Compound & Symmetry & Method & Result \\
\hline
PdSeS & Pca2$_1$ & DFT-r2SCAN & formation enthalpy -0.32 eV/atom \\
magnesium tantalum carbide (MgTa$_2$C) & P6$_3$/mmc & DFT-r2SCAN & average volume per atom 15.6 Å³ per atom \\